Computed values

Calculations on P on Si's site next to vanadium (V, which isn't a vacancy) on Si's site in 4H-SiC (P63mc) (4H polytype, charge +1, spin 1/2, on the quasi-cubic site of Si and the quasi-cubic site of Si, about C1 symmetry, nucleus: Si with 4 C at 1.87 to 1.89 Å, 3.15 Å from the atom with the most spin) with DD-PBE0 on HSE06 geometries yield a Voronoi atomic spin population ρ of 0.010 electrons.